Within DD-PBE0 on HSE06 geometries, the complex formed by a Si-on-Al substitution and a Be-on-Al substitution in AlN (aluminum nitride) (charge +1, spin 1/2, about Cs symmetry, nucleus: Al with 4 N at 1.87 to 1.89 Å, 1.89 Å from the atom with the most spin) (remark: the isotropic part lacks core polarization) is found to have an a_iso(²⁷Al) of -27.3 MHz and a ²⁷Al anisotropic hyperfine constant b (A∥ = a + 2b) of 1.20 MHz.